non-crystalline InGaZnO4 formed by cooling at 3 kelvin per picosecond, O atom (neighbours Ga at 1.81 Å (which has 4 O), Zn at 2.01 Å (4 O), In at 2.13 Å (5 O); 2.88 Å from the defect) at an O vacancy (charge 0; the missing O was bonded to 1 In and 2 Ga; nearest metals Ga at 1.5 Å, Ga at 1.7 Å, In at 2.4 Å, In at 3.2 Å and Ga at 3.6 Å)
functional: r2SCAN
remark: such values missed their lab check; a learned potential made the glass
¹⁷O QCC (C_Q): 5.13 MHz
EFG asymmetry parameter η: 0.07

product complex (PC) for Rh(CH2CHCH2)3 + HCOOH → Rh(CH2CHCH2)2(HCOO) + CH3CHCH2 (protolysis, gas phase), 2S+1 = 1
functional: r2SCAN-D4//ωB97X-D3(BJ)
remark: not checked against measurements
enthalpy relative to the separated reactants at 298 K: -58.9 kJ mol⁻¹

neutral F atom interacting with a neutral Zr atom in vacuum, lowest electronic state obtained, classical binary collision, repulsive part of the potential only, energy in the centre-of-mass frame
functional: scalar-relativistic MP2
remark: not checked against measurements
momentum transfer cross-section σ_mt at a collision energy of 100 eV: 2.70 Å²
momentum transfer cross-section σ_mt at a collision energy of 300 eV: 1.66 Å²
momentum transfer cross-section σ_mt at a collision energy of 1000 eV: 0.841 Å²

near-interface Si dangling-bond defect (two Ge neighbors, one Si neighbor) in HfO2/SiO2/strained Si0.75Ge0.25(001) (lattice-matched in plane to Si), 0.6 Å into the Si0.75Ge0.25 from interface 4, the lower (001) face of Si0.75Ge0.25 against SiO2, total charge 0, reaction: Si• + HF → Si-F + H
functional: r2SCAN+rVV10
remark: one path at one site in one model; a route with other bond changes is lower; the released atom ends up bonded, not free; not checked against measurements
apparent reaction barrier measured from the isolated neutral dangling bond and gaseous HF: 1.19 eV

the reaction CHCHNH* → CHCHN* + H* on Si-terminated NiSi2(111)
functional: r2SCAN+rVV10//rev-vdW-DF2
remark: the same calculation in rev-vdW-DF2 missed its lab check
intrinsic activation energy of the surface step, from the adsorbed reactant: 1.22 eV

single Ca atom on free-standing graphene with a divacancy whose rim is decorated with one H on each of its 4 atoms, TS for passing through the sheet
functional: r2SCAN+rVV10
vertical distance from the sheet midplane: 0.00 Å
net Bader charge of Ca: 1.48 e
distance of closest approach between Ca and H atoms: 2.21 Å
distance of closest approach between Ca and C atoms: 2.33 Å
deformation energy of the sheet: 2.99 eV

H-transfer step from adsorbed CH2CH to the Cu(111) surface, CH2CH* → C2H2* + H*
functional: r2SCAN+rVV10//rev-vdW-DF2
remark: the same calculation in rev-vdW-DF2 missed its lab check
intrinsic activation energy of the surface step, from the adsorbed reactant: 0.72 eV

amorphous Si3N4 surface with 4.3 NH2 nm⁻² and 4.3 NH nm⁻², (cyclopentadienyl)trimethoxohafnium adsorbed on a full inhibitor layer of acetylacetone (enol) (bound by Hacac + NH2* → C5H7O2* + NH3; 3.4 per nm²), less one molecule per cell,, in-plane cell area 1.16 nm²
functional: optB88-vdW//r2SCAN+rVV10
remark: not checked against measurements; one patch of a glass that a learned potential made; the slab has a lower form
molecular adsorption energy (negative if bound): -0.98 eV

(001)-oriented polar orthorhombic Hf0.5Zr0.5O2 film (space group Pca2_1) between two short-circuited RuAl(110) electrodes, 8 cation planes thick, ordered alloy, CsCl-type RuAl strained to fit the film, abrupt single-domain model, polarization counted from cubic fluorite, polarized from bottom to top, with one O moved from the film's outermost layer into the electrode at the top interface, one per 79 Å², neutral cell, planes counted from the interface that the polarization points away from
functional: r2SCAN+rVV10
remark: not checked against measurements
mean QTAIM charge of the cations in cation plane 7: 2.66 e
mean QTAIM charge of the cations in cation plane 8: 2.28 e

low-cristobalite SiO2(101) (single-silanol coverage: 4.9 nm⁻²), band of the O-H stretch of OH bonded to Hf and Si (one mode per cell) at the reacting site before the step Hf-O-H* + SiH3(NiPr2) → Hf-O-SiH3* + HNiPr2 (earlier: HfCl4 binds at O-H and loses Cl as HCl, then H2O replaces the grafted group's Cl with OH, releasing HCl (three times)), 1.6 nm² per periodic cell
functional: r2SCAN+rVV10
remark: not checked against measurements
IR band intensity per simulation cell (electric field along the surface normal): 15 km/mol

the gas-phase reaction [BHMe2]2 → 2 BHMe2
functional: a collision-limit estimate on ωB97M(2)//PBE0-D3(BJ)
remark: not checked against measurements
upper limit of log10 k∞ (k∞ in s⁻¹) at 200 °C: 9.2
upper limit of log10 k∞ (k∞ in s⁻¹) at 300 °C: 11.1
upper limit of log10 k∞ (k∞ in s⁻¹) at 400 °C: 12.4

lone Mo adatom on the Pb-alloyed W(110) surface, with Pb in 25% of top-layer sites
functional: transition-state theory on RPBE with r2SCAN+rVV10's prefactor
remark: not checked against measurements; the adatom is metastable, as it's lower once it enters or rearranges the surface; the added element's arrangement is assumed; the prefactor is assumed, and may be tenfold off
exchange rate per path with a surface atom at 25 °C: 6.3e-13 s⁻¹
exchange rate per path with a surface atom at 100 °C: 7e-08 s⁻¹
exchange rate per path with a surface atom at 250 °C: 0.040 s⁻¹
exchange rate per path with a surface atom at 400 °C: 61 s⁻¹

MoSi2 (C11b), (114)[1-10] symmetric tilt GB, S on Si site, areal solute density 1/0.81 nm⁻²
functional: r2SCAN
remark: not checked against measurements; the host has moments that may be an artifact; the fracture surfaces are metastable
ΔW_sep per solute atom (Rice-Wang), as-cleaved solute site, negative for embrittlement: -1.49 eV
solute-induced change in work of separation, without solute migration to a more stable surface site: -0.29 J m-2
free surface segregation energy E_seg (bulk MoSi2 substitutional reference, solute not moved from its as-cleaved site, exothermic negative): -2.83 eV

one Sb atom on a substrate-free GaS single layer with an isolated S vacancy in the uppermost S plane, adsorption geometry, approach from the underside
functional: r2SCAN+rVV10
remark: this method missed its lab check
signed height from the midplane of the layer, positive above: -5.53 Å

hexagonal SiC (P63mc, hexagonal), Ga substituting for Si at the (0001) triple Shockley-type stacking fault, (5,3) in Zhdanov notation,, 4H structure, stacking in Zhdanov notation toward the Si-polar face, net charge -1, ΔE = E(site) − E(bulk h site on the polar fault's lower-energy side)
functional: PBEsol on rescaled r2SCAN geometries (VASP)
remark: not checked against measurements; uncertain by about 0.01 eV from the potential step across the fault
site energy E_site in cubic (ABC) stacking at a distance of 0.9 Å from the central plane of the fault in the anion-face direction: 0.141 eV
relative energy of the site with local hexagonal stacking 1.6 Å from the fault midplane on the cation-face side: 0.066 eV

amorphous indium gallium oxide with an atomic In:Ga ratio of 3:1, O atom (bonded to 4 In; 2.79 Å from the defect) at an O vacancy holding one H (charge -1; as H on metal; the missing O was bonded to 2 In and 2 Ga; nearest metals Ga at 2.0 Å, In at 2.2 Å, In at 2.4 Å, Ga at 2.5 Å and Ga at 3.3 Å)
functional: r2SCAN
remark: not checked against measurements; a learned potential made the glass; it may ionize in a larger cell; metals trap two of the electrons, and in HSE06 such forms are almost never as stable as charge +1; includes a lasting rearrangement of the glass; without the cell's charged background, about 0.2 eV higher per unit of positive charge; with the core hole its sign may differ
initial-state ΔBE(O 1s) vs. the O mean in the defect-free film: 0.43 eV
initial-state oxygen 1s core-electron binding energy minus that of the same atom without the defect: 0.25 eV